## triclinic Co1 H4 K2 O10 Se2 (space group P$\bar{1}$)
HSE06 results
largest on-site spin moment: 2.731 Bohr magnetons
median photon energy of the optical transitions: 14.26 eV

## CdCrF6 (space group R-3)
HSE06 results
largest on-site spin moment: 1.734 Bohr magnetons